DFT results

fluorite-type Al₂Pt (Fm3̄m, no. 225), under biaxial strain of +2.4% in the (110) plane
functional: EAM (force field)
strain energy: -6.305 meV per atom
mean biaxial stress (tension positive): -2.640 GPa